We ran PW6B95-D3(BJ)//ωB97X-D3(BJ) on the gas-phase abstraction Cu(P(CH3)3)(acac) + OH → Cu(CH3C(O)CHC(CH2)O)(P(CH3)3) + H2O (acac: acetylacetonate) (remark: the same calculation in ωB97M-V missed its lab check on activation energies) and found that its enthalpy of the doublet transition state relative to the separated reactants at 298 K is -18.7 kJ/mol.
We ran PW6B95-D3(BJ)//ωB97X-D3(BJ) on the gas-phase protolysis Hf(CH3O)3(OH) + H2O → Hf(CH3O)2(OH)2 + CH3OH (remark: the same calculation in ωB97M-V missed its lab check on activation energies; the saddle lies below the separated products) and found that its ΔH‡ (298 K, singlet path, vs. separated reactants) is -7.8 kJ/mol.